DFT results

Formula, Method, Remark, Result
film of SbTa on amorphous HfO2, r2SCAN, a learned potential made the glass; this method failed a lab check: effective work function on HfO₂, effective work function 4.52 eV
Ni3Cu on amorphous Al2O3, r2SCAN, a learned potential made the glass; this method failed a lab check: effective work function on HfO₂, effective work function 4.41 eV
film of AuGa on amorphous ZrO2, r2SCAN, a learned potential made the glass; this method failed a lab check: effective work function on HfO₂, effective work function 4.07 eV
film of Mn3Co on amorphous HfO2, r2SCAN, a learned potential made the glass; this method failed a lab check: effective work function on HfO₂, effective work function 4.15 eV
Ag3Pt on amorphous ZrO2, r2SCAN, a learned potential made the glass; this method failed a lab check: effective work function on HfO₂, effective work function 4.27 eV
IrPt on amorphous ZrO2, r2SCAN, a learned potential made the glass; this method failed a lab check: effective work function on HfO₂, effective work function 5.04 eV
film of Nb3Pd on amorphous SiO2, r2SCAN, a learned potential made the glass, effective work function 4.29 eV; work function of the parted electrode 4.02 eV; unrelaxed work of separation 1.70 J/m²
film of Be3Ru on amorphous Al2O3, r2SCAN, a learned potential made the glass; this method failed a lab check: effective work function on HfO₂, effective work function 3.85 eV
film of Al3Zn on amorphous Al2O3, r2SCAN, a learned potential made the glass; this method failed a lab check: effective work function on HfO₂, effective work function 3.65 eV
V3W on amorphous ZrO2, r2SCAN, a learned potential made the glass; this method failed a lab check: effective work function on HfO₂, effective work function 3.93 eV
film of Bi3W on amorphous SiO2, r2SCAN, a learned potential made the glass, effective work function 4.08 eV; work function of the parted electrode 4.04 eV; unrelaxed work of separation 0.087 J/m²
NiTa on amorphous SiO2, r2SCAN, a learned potential made the glass, effective work function 4.06 eV; work function of the parted electrode 4.32 eV; unrelaxed work of separation 1.02 J/m²
film of FeNi on amorphous Al2O3, r2SCAN, a learned potential made the glass; this method failed a lab check: effective work function on HfO₂, effective work function 4.38 eV
film of Zr3Tc on amorphous HfO2, r2SCAN, a learned potential made the glass; this method failed a lab check: effective work function on HfO₂, effective work function 3.52 eV
film of Rh on amorphous Al2O3, r2SCAN, a learned potential made the glass; this method failed a lab check: effective work function on HfO₂, effective work function 4.89 eV
RuW on amorphous SiO2, r2SCAN, a learned potential made the glass, effective work function 4.11 eV; work function of the parted electrode 4.33 eV; unrelaxed work of separation 1.16 J/m²
film of Hf3Au on amorphous HfSiO4, r2SCAN, a learned potential made the glass; this method failed a lab check: effective work function on HfO₂, effective work function 3.98 eV
film of TaTc on amorphous HfO2, r2SCAN, a learned potential made the glass; this method failed a lab check: effective work function on HfO₂, effective work function 3.88 eV
film of TcTi on amorphous Al2O3, r2SCAN, a learned potential made the glass; this method failed a lab check: effective work function on HfO₂, effective work function 4.01 eV
film of VZr on amorphous Al2O3, r2SCAN, a learned potential made the glass; this method failed a lab check: effective work function on HfO₂, effective work function 3.72 eV
film of Sb3Co on amorphous HfSiO4, r2SCAN, a learned potential made the glass; this method failed a lab check: effective work function on HfO₂, effective work function 4.65 eV
film of Zr3Bi on amorphous HfO2, r2SCAN, a learned potential made the glass; this method failed a lab check: effective work function on HfO₂, effective work function 3.56 eV
NiSi3 on amorphous HfO2, r2SCAN, a learned potential made the glass; this method failed a lab check: effective work function on HfO₂, effective work function 3.85 eV
film of Lu3Re on amorphous HfO2, r2SCAN, a learned potential made the glass; this method failed a lab check: effective work function on HfO₂, effective work function 3.27 eV